With r2SCAN+rVV10, we obtain for the ligand transfer F* + AlCl(CH3)2 → CH3* + AlFCl(CH3), which hands CH3 to a top Sc atom (originally bonded to 6 F) on ScF3(100) at its sixfold site (1.62 nm² cell) a C-Sc distance of the newly formed bond in the product of 2.17 Å.